1. NiCu6 [C2/m], (100) surface, 8.4 Å film: WC vacuum work function 4.7 eV
2. antifluorite Rb2S [Fm-3m], I substituting for S, 25% I: B3LYP (remark: doubtful: the moment doesn't fit the electron count, so bands are partly filled on this k-mesh) calculated largest energy gap near the Fermi level 2.081 eV, calculated E_LUMO − E_HOMO 0.000 eV, total spin moment per cell 0.750 μ_B, largest atomic spin magnetic moment 0.013 μ_B
3. rhombohedral zinc aluminum carbide (ZnAl3C3) [R3m], (11-20) surface plane, thickness t = 8.4 Å: vdW-DF (remark: doubtful: it includes the strain energy of another functional's geometry) E_surf 1.9 J m⁻²
4. monoclinic ordered Al0.6Ga0.4As0.2Sb0.8 [Cm]: LAK cell volume per atom 29 Å3/atom